DFT results

| Compound | Symmetry | Method | Lowest optical phonon frequency at Γ (imaginary shown as negative) [1/cm] |
|---|---|---|---|
| SrTiO3 (strontium titanium oxide) | #99 | DFT-PBE | -67.46 |
| 1T-titanium(IV) selenide | - | r2SCAN+rVV10 | 133.6 |